First-principles data

DFT-r2SCAN gives MgCu2-type Ni₂Ce a density of 9.47 g/cm³, an energy above competing phases of 35 meV/atom, a cohesive energy of 4.74 eV/atom and a states at Fermi level of 1.44 per eV per atom.